Simulation summary

[PET-OMat-S (machine-learned potential)] Ni2SnSb (Pbcm): volume per atom = 17.4 A^3/atom
[r²SCAN] Hf3WC4 (C2/m): volume per atom = 11.8 A^3/atom
[PBEsol] TaNi2Al2Ge (I4/mmm): volume per atom = 13.2 A^3/atom
[PET-OMat-S (machine-learned potential)] ScCu2Al3 (P6/mmm): volume per atom = 15.9 A^3/atom
[MACE-MPA-0 (machine-learned potential)] MoZnInF6 (P312): volume per atom = 18.2 A^3/atom
[SevenNet-l3i5 (machine-learned potential)] AgSbO2 (P21/m): volume per atom = 18.6 A^3/atom
[r²SCAN] Ir2NiO6 (P4_2/mnm): volume per atom = 10.2 A^3/atom
[HSE06] SrAgAuSnS4 (C2): volume per atom = 25.5 A^3/atom
[r²SCAN] InHf5N4 (C2/m): volume per atom = 14.1 A^3/atom
[PBEsol] Sc4MoAl3 (Fmmm): volume per atom = 18.6 A^3/atom
[PBEsol] Ni3Pd5Se8 (C2/m): volume per atom = 16.9 A^3/atom
[HSE06] Cd2ZnSe3 (Imm2): volume per atom = 26.9 A^3/atom
[r²SCAN] HfPt2Pb (P4/mmm): volume per atom = 19.0 A^3/atom
[HSE06] KNaGe2As2 (P3m1): volume per atom = 25.4 A^3/atom
[PET-OMat-S (machine-learned potential)] Ga2Sc3InN6 (P1): volume per atom = 13.9 A^3/atom
[r²SCAN] Pd4Au3 (Immm): volume per atom = 16.0 A^3/atom
[PET-OMat-S (machine-learned potential)] Mg4SiGe (P4/mmm): volume per atom = 21.7 A^3/atom
[r²SCAN+rVV10] Ag2AlF5 (I4mm) (remark: doubtful: this method may have relaxed the cell to another structure than the given one): volume per atom = 13.1 A^3/atom
[PBEsol] Nb2TiVS8 (Cmmm): volume per atom = 18.8 A^3/atom
[MS-PBEl] Zr3HfTi2Pd6 (Cmmm): volume per atom = 17.5 A^3/atom
[r²SCAN+D3(BJ)-ATM] Sc5In2Al (I4/mmm): volume per atom = 21.8 A^3/atom
[PBEsol] ZnAlGaSeTe3 (P1): volume per atom = 28.3 A^3/atom
[PBEsol] GaAlSe3 (R3c): volume per atom = 20.8 A^3/atom
[LDA] Ge4Te3Se (Pm-3m): volume per atom = 24.7 A^3/atom